{"formula": "Na2O", "sg": "Fm-3m", "case": "+4.5% shear strain between [001] and [110]", "xc": "r2SCAN+D3(BJ)", "computed bandgap [eV]": 2.7}
{"formula": "Ga₃AlN₂As₂", "sg": "#156", "case": "pressure: 7.5 GPa", "xc": "r2SCAN+D3(BJ)", "computed bandgap [eV]": 0.0}